Computed values

MgHg2ZnSe4 in Pmm2, no. 25 was studied in MACE-MPA-0 (machine-learned potential), where its formation enthalpy equals -0.58 eV atom⁻¹.
Hf2TiO6 in P-3m1 was studied in SevenNet-0+D3(BJ) (machine-learned potential), where its formation enthalpy equals -3.36 eV atom⁻¹.
ordered Hf0.5Zr0.5O2 in P21/m, no. 11 was studied in GGA-PBE, where its formation enthalpy equals -3.42 eV atom⁻¹.
LuGaAl2O6 in R3 was studied in GGA-PBEsol (remark: doubtful: it includes the strain energy of another functional's geometry), where its formation enthalpy equals -2.89 eV atom⁻¹.
ordered Mg0.5Cd0.5Te in P-4m2, no. 115 was studied in PET-OMAD-S (machine-learned potential), where its formation enthalpy equals -0.60 eV atom⁻¹.
AlIn3AsSb3 in R3m was studied in r2SCAN meta-GGA, where its formation enthalpy equals -0.28 eV atom⁻¹.
YAl2Ge2 in P-3m1, no. 164 was studied in revPBE, where its formation enthalpy equals -0.40 eV atom⁻¹.
Within SCAN, ScB7P8 in Pmm2, no. 25 (remark: doubtful: it includes the strain energy of another functional's geometry) is found to have a formation enthalpy of 0.06 eV atom⁻¹.
Within PET-OMat-S (machine-learned potential), AgAsSe2 in P4/mmm is found to have a formation enthalpy of 0.01 eV atom⁻¹. Measurements on AgAsSe2 (phase not stated) find a formation enthalpy of -54.4 kJ/mol (298 K, EMF).
Within GGA-PBE, BaSrTi2O6 in Fm-3m, no. 225 (remark: doubtful: it includes the strain energy of another functional's geometry) is found to have a formation enthalpy of -3.10 eV atom⁻¹.
Within revPBE, Cr2PtSe2Te4 in P3m1 (remark: doubtful: it includes the strain energy of another functional's geometry) is found to have a formation enthalpy of -0.31 eV atom⁻¹.
Within PBE+D3(BJ), Al4AsPO3 in P-6m2, no. 187 (remark: doubtful: it includes the strain energy of another functional's geometry) is found to have a formation enthalpy of -1.07 eV atom⁻¹.
Ca2RuMnO6 in P21/c, no. 14 was studied in PBE+U, where its formation enthalpy equals -2.43 eV atom⁻¹.
Al4TeSeP2 in Fmm2, no. 42 was studied in SevenNet-l3i5 (machine-learned potential), where its formation enthalpy equals -0.22 eV atom⁻¹.
Within LAK, WSn2Se6 in C2/m (remark: doubtful: it includes the strain energy of another functional's geometry) is found to have a formation enthalpy of -0.22 eV atom⁻¹.
LiSn2C4 in Amm2, no. 38 was studied in GGA-PBE, where its formation enthalpy equals 0.68 eV atom⁻¹.
LaPtIn in P-62m, no. 189 was studied in PW91 (remark: doubtful: it includes the strain energy of another functional's geometry), where its formation enthalpy equals -0.98 eV atom⁻¹.
Within GGA-PBE, ordered Zr0.75Hf0.25O2 in P-4m2, no. 115 (remark: doubtful: it includes the strain energy of another functional's geometry) is found to have a formation enthalpy of -3.36 eV atom⁻¹.
Rb2LiBiCl6 in P4/mmm, no. 123 was studied in PBEsol+D3(BJ), where its formation enthalpy equals -1.77 eV atom⁻¹.
Within SCAN, PbZrO3 in P4mm, no. 99 (remark: doubtful: it includes the strain energy of another functional's geometry) is found to have a formation enthalpy of -2.78 eV atom⁻¹.
Within rSCAN, Mn3C in Pnma, no. 62 (remark: doubtful: it includes the strain energy of another functional's geometry) is found to have a formation enthalpy of 0.18 eV atom⁻¹. In experiments on it, the formation enthalpy is -15.062 kJ/mol (298 K).
LiF was studied in GGA-PBEsol, where its formation enthalpy equals -2.96 eV atom⁻¹. In experiments on it, the formation enthalpy is -616 kJ/mol (298 K).
ZrSiC2 in P3m1, no. 156 was studied in rSCAN (remark: doubtful: it includes the strain energy of another functional's geometry), where its formation enthalpy equals -0.16 eV atom⁻¹.
Ba2HgH6 in I4/mmm, no. 139 was studied in LAK (remark: doubtful: it includes the strain energy of another functional's geometry), where its formation enthalpy equals -0.30 eV atom⁻¹.